[HSE06] TlNiInBr6 (P312): calculated least direct gap = 3.12 eV, calculated band gap with spin-orbit coupling = 2.95 eV
[r²SCAN] trigonal HgInSeCl (P3m1): r2SCAN gap without the coupling = 1.13 eV
[r²SCAN] triclinic Ag₂Cr₂O₇ (P1̄): distance to the next valence band = 0.00 eV
[r2SCAN+rVV10] monoclinic K₃Ho₂YSe₆ (C2/m): distance to the next valence band = 0.00 eV
[r²SCAN] tetragonal Ti₄NiZn (P4/mmm): quadrupole coupling size (Zn) = 4.93 MHz, highest NQR line (Zn) = 1.48 MHz
[r²SCAN] hexagonal Sr₂Pd₃Zn (P6₃/mmc): electrons per atom (filled shells, Pd 4d) = 9.6, band centre from the Fermi level (filled shells, Pd 4d) = -2.85 eV, electrons per atom (filled shells, Zn 3d) = 10, band centre from the Fermi level (filled shells, Zn 3d) = -7.36 eV
[r²SCAN] tetragonal La₂CuAu₄Ga₃ (P4̄m2): calculated band gap with spin-orbit coupling = 0.00 eV
[r²SCAN] tetragonal Sr₂MgNi₃As₄ (P4̄m2): states at the Fermi level = 0.40 per eV per atom
[r2SCAN+rVV10] monoclinic TcI₄ (P2/c): net magnetic moment = 0.0 μB per atom
[r²SCAN] monoclinic Ba₆Sr₃Mg (P2₁/m): mean Bader basin volume (Ba) = 53.3 Å³, mean Bader basin volume (Sr) = 60.5 Å³, mean Bader basin volume (Mg) = 72.9 Å³
[r²SCAN] FeIr2 (C2/m): states at the Fermi level per eV per atom of its element (Fe 3d) = 0.59, states at the Fermi level per eV per atom of its element (Ir 5d) = 0.79
[r²SCAN] hexagonal CaAl₁₂O₁₉ (P6₃mc): mean Bader charge (Ca) = 1.65 e, mean Bader charge (Al) = 2.58 e, mean Bader charge (O) = -1.72 e
[r²SCAN] monoclinic Pd₈Ga₂Se (C2/m): plasma frequency = 3.65 eV, rms Fermi velocity = 4.49 ×10⁵ m/s, resistivity times mean free path = 17.8 ×10⁻¹⁶ Ω m², lowest plasma frequency = 2.95 eV, highest plasma frequency = 4.52 eV, resistivity times mean free path along best axis = 12.6 ×10⁻¹⁶ Ω m²
[r²SCAN] triclinic BaAl₂GeS₆ (P1): electron density of states mass = 2.8 m_e, effective density of conduction states at 300 K = 1.2e+20 per cm³, distance to the next conduction band = 0.07 eV, hole mass = 2.1 m_e, hole density of states mass = 3.3 m_e, effective density of valence states at 300 K = 1.5e+20 per cm³
[r2SCAN+rVV10] orthorhombic Cs₂IrOCl₅ (Cmcm): largest spin moment within a sphere = 0.79 μB
[r²SCAN] tetragonal MgCu₂As₂ (I4/mmm): states at the Fermi level per eV per atom of its element (Cu 3d) = 0.15, states at the Fermi level per eV per atom of its element (As 4s) = 0.040, states at the Fermi level per eV per atom of its element (As 4p) = 0.54